## Cu1 Mo4 O12 [P-1]
r²SCAN+U results
incompressibility: 92 GPa

## Na4PtOS2 [Pbam]
r2SCAN meta-GGA results
incompressibility: 43 GPa

## Li3Ni2TiO6 [C2]
r²SCAN+U results
incompressibility: 129 GPa

## Pd3 Rh1 Si2 [Pmc2_1]
r2SCAN meta-GGA results
incompressibility: 194 GPa

## Ag1 Au3 In1 Pd5 [P4/nmm]
r2SCAN meta-GGA results
incompressibility: 156 GPa

## Zr2CdN [P63/mmc]
DFT (PBEsol) results
incompressibility: 132 GPa

## Al4 Mg1 O8 Zn1 [F-43m]
r2SCAN meta-GGA results
incompressibility: 206 GPa

## Br4 Ru1 Sc3 [Pnma]
r2SCAN meta-GGA results
incompressibility: 17 GPa

## B3 Re2 [P6_3/mmc]
r2SCAN meta-GGA results
incompressibility: 359 GPa

## Au2 Cs2 Cu1 [Cmce]
r²SCAN+rVV10 results
incompressibility: 31 GPa

## Al1 As1 Ni1 O5 [C2/c]
r²SCAN+U results
incompressibility: 138 GPa

## As8 Bi8 O23 [P1]
r²SCAN+rVV10 results
incompressibility: 37 GPa

## N8 Sc1 Zr5 [C2/m]
r2SCAN meta-GGA results
incompressibility: 178 GPa

## Cr1 O3 Si1 [Pnma]
r²SCAN+U results
incompressibility: 159 GPa

## As1 Nb1 O5 [P4/n]
r2SCAN meta-GGA results
incompressibility: 59 GPa

## Cu2 H1 O3 S1 Se1 Y2 [R-3m]
r²SCAN+D4 results
incompressibility: 83 GPa